Relaxed structures from a DFT study of atomic H adsorbed on Si-terminated tetragonal WSi2(112) precovered with 7.2 N per nm²

They can include metastable forms and reference structures, such as a clean host or a free molecule. Learned potentials proposed many of the starting structures, and made any amorphous part.

A slab (HN9Si60W24), relaxed in rev-vdW-DF2 with the first 48 atoms held:
94
Lattice="12.8777 0 0 -3.2607 9.6582 0 0 0 22.5" pbc="T T F"
Si 3.079 3.092 6
Si 9.518 3.092 6
Si -0.154 6.311 6
Si 6.285 6.311 6
Si 3.051 9.531 6
Si 9.49 9.531 6
Si 5.51 2.3 6.67
Si 11.949 2.3 6.67
Si 2.276 5.519 6.67
Si 8.715 5.519 6.67
Si -0.957 8.739 6.67
Si 5.482 8.739 6.67
W 1.479 1.485 7.322
W 7.918 1.485 7.322
W 4.685 4.705 7.322
W 11.124 4.705 7.322
W 1.451 7.924 7.322
W 7.89 7.924 7.322
Si 3.887 0.671 7.973
Si 10.326 0.671 7.973
Si 0.654 3.89 7.973
Si 7.093 3.89 7.973
Si 3.86 7.109 7.973
Si 10.299 7.109 7.973
Si 3.085 3.098 8.643
Si 9.524 3.098 8.643
Si -0.148 6.317 8.643
Si 6.29 6.317 8.643
Si 3.057 9.537 8.643
Si 9.496 9.537 8.643
W 5.493 2.283 9.294
W 11.932 2.283 9.294
W 2.26 5.503 9.294
W 8.699 5.503 9.294
W -0.973 8.722 9.294
W 5.465 8.722 9.294
Si 1.462 1.468 9.946
Si 7.901 1.468 9.946
Si 4.668 4.688 9.946
Si 11.107 4.688 9.946
Si 1.435 7.907 9.946
Si 7.874 7.907 9.946
Si 3.893 0.676 10.616
Si 10.332 0.676 10.616
Si 0.66 3.896 10.616
Si 7.099 3.896 10.616
Si 3.866 7.115 10.616
Si 10.304 7.115 10.616
W 3.057 3.076 11.252
W 9.483 3.125 11.327
W -0.115 6.288 11.344
W 6.293 6.311 11.259
W 9.48 9.522 11.262
W 3.048 9.528 11.372
Si 5.482 2.279 11.93
Si 11.912 2.306 11.934
Si 2.292 5.489 11.92
Si 8.696 5.591 11.864
Si -0.937 8.692 11.922
Si 5.496 8.739 11.954
Si 4.672 4.719 12.425
Si 1.453 1.45 12.482
Si 7.93 7.968 12.575
Si 11.196 4.759 12.677
Si 7.962 1.557 12.77
Si 1.524 7.955 12.794
W 3.861 0.714 13.221
W 0.687 3.797 13.233
W 6.99 4.005 13.221
W 3.926 7.085 13.203
W 10.318 7.142 13.175
W 10.37 0.727 13.26
Si 9.42 3.618 13.899
Si -3.156 9.383 13.865
Si 0.187 6.196 14.02
Si 6.441 0.072 14.066
Si 2.694 2.679 14.129
Si 5.948 6.039 14.077
Si -0.879 8.778 14.544
Si 5.295 2.841 14.628
N 8.39 4.814 14.581
Si 5.915 8.62 14.635
Si 11.953 2.375 14.668
Si 3.028 5.312 14.719
N 11.956 0.638 14.82
N 10.217 2.401 14.751
N -1.048 7.079 14.799
N 5.314 1.111 14.861
N 1.304 5.204 14.861
N 4.181 8.585 14.863
N 3.763 3.708 15.08
Si 8.584 6.524 15.092
N 6.872 7.135 15.073
H 9.076 6.593 16.502

A slab (HN9Si60W24), relaxed in rev-vdW-DF2 with the first 48 atoms held:
94
Lattice="12.8777 0 0 -3.2607 9.6582 0 0 0 22.5" pbc="T T F"
Si 3.079 3.092 6
Si 9.518 3.092 6
Si -0.154 6.311 6
Si 6.285 6.311 6
Si 3.051 9.531 6
Si 9.49 9.531 6
Si 5.51 2.3 6.67
Si 11.949 2.3 6.67
Si 2.276 5.519 6.67
Si 8.715 5.519 6.67
Si -0.957 8.739 6.67
Si 5.482 8.739 6.67
W 1.479 1.485 7.322
W 7.918 1.485 7.322
W 4.685 4.705 7.322
W 11.124 4.705 7.322
W 1.451 7.924 7.322
W 7.89 7.924 7.322
Si 3.887 0.671 7.973
Si 10.326 0.671 7.973
Si 0.654 3.89 7.973
Si 7.093 3.89 7.973
Si 3.86 7.109 7.973
Si 10.299 7.109 7.973
Si 3.085 3.098 8.643
Si 9.524 3.098 8.643
Si -0.148 6.317 8.643
Si 6.29 6.317 8.643
Si 3.057 9.537 8.643
Si 9.496 9.537 8.643
W 5.493 2.283 9.294
W 11.932 2.283 9.294
W 2.26 5.503 9.294
W 8.699 5.503 9.294
W -0.973 8.722 9.294
W 5.465 8.722 9.294
Si 1.462 1.468 9.946
Si 7.901 1.468 9.946
Si 4.668 4.688 9.946
Si 11.107 4.688 9.946
Si 1.435 7.907 9.946
Si 7.874 7.907 9.946
Si 3.893 0.676 10.616
Si 10.332 0.676 10.616
Si 0.66 3.896 10.616
Si 7.099 3.896 10.616
Si 3.866 7.115 10.616
Si 10.304 7.115 10.616
W 3.042 3.085 11.263
W 9.491 3.113 11.334
W -0.117 6.284 11.343
W 6.3 6.308 11.262
W 9.489 9.514 11.266
W 3.048 9.535 11.368
Si 5.479 2.285 11.939
Si 11.906 2.298 11.928
Si 2.308 5.513 11.895
Si 8.697 5.57 11.869
Si -0.93 8.701 11.907
Si 5.487 8.726 11.959
Si 4.636 4.721 12.441
Si 1.459 1.455 12.504
Si 7.928 7.984 12.544
Si 11.192 4.744 12.707
Si 7.964 1.544 12.771
Si 1.544 7.974 12.762
W 3.863 0.717 13.217
W 6.972 3.979 13.198
W 3.936 7.096 13.194
W 10.346 7.138 13.214
W 10.379 0.713 13.265
W 0.694 3.791 13.264
Si 9.397 3.569 13.932
Si 0.276 6.218 13.947
Si -3.112 9.395 13.852
Si 6.459 0.057 14.065
Si 2.736 2.715 14.125
Si 5.907 5.991 14.088
Si -0.825 8.773 14.543
Si 5.32 2.811 14.647
N 1.468 5.19 14.643
Si 5.919 8.589 14.624
Si 11.963 2.347 14.659
N 8.371 4.706 14.7
N 11.982 0.614 14.819
N 10.23 2.363 14.762
Si 8.52 6.436 14.814
N -0.948 7.071 14.778
N 5.322 1.078 14.86
N 4.181 8.548 14.865
N 3.814 3.684 15.098
Si 3.186 5.389 15.103
N 6.872 7.079 15.09
H 3.272 5.894 16.508
